formula  system  theory  remark  initial-state ΔBE(O 1s) vs. the O mean in the defect-free film [eV]  O 1s binding energy shift in the initial-state approximation, relative to the same atom without the defect [eV]
amorphous In-Ga oxide (In:Ga = 1:2)  O atom (bonded to 3 Ga; 3.95 Å from the defect) at interstitial H (charge +1; as a hydroxyl; nearest metals Ga at 2.4 Å, In at 2.6 Å, In at 2.7 Å, In at 3.0 Å and Ga at 3.1 Å)  DFT-r2SCAN  not checked against measurements; a learned potential made the glass; without the cell's charged background, about 0.2 eV higher per unit of positive charge; with the core hole its sign may differ  0.48  0.08
amorphous indium gallium zinc oxide with an atomic ratio of In:Ga:Zn = 2:1:2  O atom (bonded to 3 In and 1 Zn; 3.47 Å from the defect) at an O vacancy with one H 3.2 Å away (charge -1; as H on metal; the missing O was bonded to 1 In, 1 Ga and 2 Zn; the metals nearest to the vacant site are Ga at 1.5 Å, In at 1.9 Å, Zn at 2.2 Å, In at 3.0 Å and In at 3.6 Å)  DFT-r2SCAN  not checked against measurements; a learned potential made the glass; metals trap two of the electrons, and in HSE06 such forms are almost never as stable as charge +1; without the cell's charged background, about 0.2 eV higher per unit of positive charge; with the core hole its sign may differ  -0.20  -0.05
amorphous ternary oxide containing indium and gallium in a mole ratio of 2 to 1  O atom (bonded to 3 In and 1 Ga; 3.50 Å from the defect) at an O vacancy with one H 4.1 Å away (charge -1; as H on metal; the missing O was bonded to 1 In and 2 Ga; the metals nearest to the vacant site are In at 1.6 Å, In at 1.6 Å, In at 2.9 Å, In at 3.2 Å and Ga at 3.5 Å)  DFT-r2SCAN  not checked against measurements; a learned potential made the glass; metals trap two of the electrons, and in HSE06 such forms are almost never as stable as charge +1; without the cell's charged background, about 0.2 eV higher per unit of positive charge; with the core hole its sign may differ  0.36  -0.29
amorphous indium gallium zinc oxide with an atomic ratio of In:Ga:Zn = 3:2:1  O atom (bonded to 2 In and 1 Ga; 2.18 Å from the defect) at interstitial H (charge -1; as a hydroxyl; nearest metals Ga at 2.5 Å, In at 2.6 Å, Zn at 2.6 Å, Zn at 3.0 Å and In at 3.1 Å)  DFT-r2SCAN  not checked against measurements; a learned potential made the glass; it may ionize in a larger cell; metals trap two of the electrons, and in HSE06 such forms are almost never as stable as charge +1; includes a lasting rearrangement of the glass; without the cell's charged background, about 0.2 eV higher per unit of positive charge; with the core hole its sign may differ  0.09  -0.26
InGaZnO₄ in the amorphous phase  O atom (bonded to 1 Ga and 3 Zn; to 1 Ga and 2 Zn without the defect; 2.62 Å from the defect) at an O vacancy with one H 4.1 Å away (charge -1; as H on metal; the missing O was bonded to 2 Ga and 1 Zn; the metals nearest to the vacant site are In at 2.0 Å, In at 2.1 Å, In at 2.4 Å, Ga at 2.8 Å and Ga at 3.5 Å)  DFT-r2SCAN  not checked against measurements; a learned potential made the glass; it may ionize in a larger cell; metals trap two of the electrons, and in HSE06 such forms are almost never as stable as charge +1; without the cell's charged background, about 0.2 eV higher per unit of positive charge; with the core hole its sign may differ  -0.21  0.46
amorphous ternary oxide containing gallium and zinc in a mole ratio of 1 to 5  O atom (bonded to 2 Ga and 1 Zn; 3.10 Å from the defect) at interstitial H (charge +1; as a hydroxyl; nearest metals Ga at 2.5 Å, Zn at 2.6 Å, Zn at 2.9 Å, Zn at 2.9 Å and Zn at 3.0 Å)  DFT-r2SCAN  not checked against measurements; a learned potential made the glass; without the cell's charged background, about 0.2 eV higher per unit of positive charge; with the core hole its sign may differ  0.55  0.23
amorphous In-Ga-Zn oxide (In:Ga:Zn = 4:1:1)  O atom (bonded to 2 In and 1 Ga; 3.82 Å from the defect) at an O vacancy (charge +2; the missing O was bonded to 2 In and 1 Ga; nearest metals In at 2.0 Å, Ga at 2.1 Å, In at 2.7 Å, Zn at 3.1 Å and Ga at 3.1 Å)  DFT-r2SCAN  not checked against measurements; a learned potential made the glass; without the cell's charged background, about 0.2 eV higher per unit of positive charge; with the core hole its sign may differ  0.37  0.55
amorphous In2O3  O atom (bonded to 3 In; 2.75 Å from the defect) at an O vacancy holding two H (charge +2; as one H on metal and a hydroxyl; the missing O was bonded to 4 In; nearest metals In at 2.1 Å, In at 2.1 Å, In at 2.4 Å, In at 2.6 Å and In at 3.5 Å)  DFT-r2SCAN  not checked against measurements; a learned potential made the glass; without the cell's charged background, about 0.2 eV higher per unit of positive charge; with the core hole its sign may differ  -0.23  0.20